Simulation summary

r2SCAN meta-GGA predicts that Pt3In7 (Im-3m) has a single-axis rms displacement u_rms (Pt, 0 K) of 0.032 Å and a single-axis rms displacement u_rms (In, 0 K) of 0.040 Å.
r2SCAN meta-GGA gives LaRh2Sn2 (P4/nmm) a ħΩ_p of 4.0 eV, an rms Fermi velocity of 0.45 ×10⁶ m/s, a logarithmic moment ωln of the Eliashberg function of 9.4 meV, a coupling-weighted RMS phonon energy of 12 meV, a λ⟨ω²⟩ of 78 meV² and an energy below which phonons contribute 50% of the EPC constant λ of 9.1 meV.
r2SCAN meta-GGA gives Sr6YSc(BO3)6 (R-3) (at 300 K) a cutoff frequency for 50% of the phonon heat transport in 100 nm grains of 56 cm-1 and a cutoff frequency for 90% of the phonon heat transport in 100 nm grains of 221 cm-1.
r2SCAN meta-GGA gives Al3BC3 (P63cm) (at 300 K) a median vg of heat-carrying phonons along the direction of lowest κ of 3.1 km s⁻¹ and a median phonon lifetime (heat-carrying modes, minimum-κ direction) of 16 ps.
r2SCAN meta-GGA predicts that Gd2Ti4O11 (C2/c) has a gadolinium phonon band centre of 123 cm-1, a titanium phonon band centre of 325 cm-1 and an oxygen phonon band centre of 436 cm-1.
r2SCAN+U and HSE06 gives CaFe2Ti2(PO4)6 (R3) an ε(0) of 20.9.
r2SCAN meta-GGA gives LuGaO3 (P63cm) a minimum Ga–O interatomic distance of 1.89 Å and a minimum Lu–O interatomic distance of 2.22 Å.
r2SCAN meta-GGA gives LiSbF6 (R-3) a high-frequency edge of the phonon DOS of 700 cm-1, a frequency of the highest longitudinal optical (LO) mode at the Γ point of 700 cm-1, an arithmetic mean of the phonon frequencies of 314 cm-1, a TD derived from the average phonon frequency of 602 K, a largest phonon band gap of 156 cm-1 and a vibrational zero-point energy of 58.3 meV atom⁻¹.